First-principles data

formula  symmetry  method  result
V₅GaSi₂  I4/mcm  r²SCAN  mean Bader charge (V) 0.73 e; mean Bader charge (Ga) -0.90 e; mean Bader charge (Si) -1.37 e
Ti8CoSb2  C2/m  r²SCAN  largest spin moment within a sphere 1.49 μB
PrNi₃In₆  Pmmn  r²SCAN  electrons per atom (filled shells, Pr 5d) 2.3; band centre from the Fermi level (filled shells, Pr 5d) -2.23 eV; electrons per atom (filled shells, Ni 3d) 8.9; band centre from the Fermi level (filled shells, Ni 3d) -1.71 eV; electrons per atom (filled shells, In 5s) 1.1; band centre from the Fermi level (filled shells, In 5s) -5.75 eV
CsKCuSb  Cmcm  r2SCAN+rVV10  volume 34.7 Å³ per atom